cubic LiAg3O2 (space group Pn-3m, #224) was studied in DFT-r2SCAN, where its computed band gap equals 0.00 eV. Within DFT-r2SCAN, orthorhombic ordered Cd0.125Zn0.875Se0.25Te0.75 (space group Pmm2, #25) (+1.6% biaxial strain in the (010) plane) is found to have a static permittivity of 10.9. Within GW (G0W0 from HSE06), triclinic ordered Al0.75In0.25P0.5As0.25Sb0.25 (space group P1, #1) is found to have a computed band gap of 2.00 eV. Within AM05, tetragonal Zn2AlPN4 (space group I-4, #82) is found to have a computed band gap of 3.10 eV. monoclinic CaBi2S3O (space group Cm, #8) was studied in DD-RSH-CAM, where its computed band gap equals 1.99 eV. Within PBEsol+SOC, monoclinic Fe2Sb2O7 (space group C2/m, #12) (on the lattice of Fe2As2O7) is found to have a density of states within about 0.4 eV of the Fermi level of 0.552 states/eV per atom, a largest spin moment on one atom of 3.625 μB and a largest orbital moment on one atom, in size of 0.049 μB. Within DSH, trigonal Mg5ZnO6 (space group P-3m1, #164) (at 10 GPa) is found to have a computed smallest direct gap of 7.554 eV. Within MACE-MPA-0 (machine-learned potential), cubic Ca6HfSe2S6 (space group Fm-3m, #225) is found to have an energy of formation of -2.01 eV/atom.